Computed values

PBE+U run on tetragonal Na2Mn4Zn2O7 (P42/mnm, no. 136) finished: net magnetic moment μ = 0.0 μB/atom